DFT results

With r2SCAN shifted to the HSE06 gap, we obtain for orthorhombic indium orthoniobate (space group Cmcm, #63) a refractive index at 589 nm for light polarized along a of 1.90, a b-axis refractive index at 589 nm of 1.96 and a refractive index along the c axis at 589 nm of 1.99.
With r2SCAN+rVV10 shifted to the HSE06 gap, we obtain for triclinic C₁₀H₈N₂O₄S (space group P1̄, #2) a refractive index at 589 nm in a direction 32° from the a axis of 1.56, a refractive index at 589 nm in a direction 61° from the a axis of 1.95 and an index of refraction at 589 nm for light polarized 21° from the c-axis of 2.36.
Calculations on trigonal PtK₂As₂Se₆ (space group P3̄, #147) with r2SCAN+rVV10 shifted to the HSE06 gap yield an ordinary index n_o at 589 nm (E ⊥ c) of 3.74 and a refractive index along the c axis at 589 nm of 2.88.
With r2SCAN+rVV10 shifted to the HSE06 gap, we obtain for rhombohedral CuK₂RbCs₂Sb₂ (space group R3̄m, #166) an ordinary index n_o at 589 nm (E ⊥ c) of 3.04 and a refractive index along the c axis at 589 nm of 3.78.
When PbBeF4 (phase not stated) is measured, the refractive index is 1.612 (at 589 nm, least principal value). Calculations on PbBeF4 (space group I41/amd) with r2SCAN shifted to the HSE06 gap yield an ordinary index n_o at 589 nm (E ⊥ c) of 1.60 and a refractive index along the c axis at 589 nm of 1.63.
With r2SCAN+rVV10 shifted to the HSE06 gap, we obtain for C6H5FN2O (space group P21/c) a refractive index at 589 nm in a direction 45° from the a axis of 1.48, a b-axis refractive index at 589 nm of 1.86 and an index of refraction at 589 nm for light polarized 44° from the c-axis of 2.26.
With r2SCAN+rVV10 shifted to the HSE06 gap, we obtain for rhombohedral CdMgSe₂ (space group R3m, #160) an ordinary index n_o at 589 nm (E ⊥ c) of 2.45 and a refractive index along the c axis at 589 nm of 2.42.
With r2SCAN shifted to the HSE06 gap, we obtain for trigonal K₂Ga₂O₇B₂ (space group P321, #150) an ordinary index n_o at 589 nm (E ⊥ c) of 1.60 and a refractive index along the c axis at 589 nm of 1.56.